Crystal & Space group & Theory & Remark & Energy relative to the I-42m order [meV/atom] \\
\hline
hafnium zirconium oxide Hf$_{3}$ZrO$_{8}$ & Pmm2, No. 25 & WC & doubtful: it includes the strain energy of another functional's geometry & 0.022 \\